Computed values

Task: estimate the DFT (r2SCAN) result for Ba on Ta's site in B-Ta2O5 (C2/c) (remark: the spin is unsure; this charge state isn't settled).
Answer: Ba local moment for q = 0 (PAW sphere) 0.00 μ_B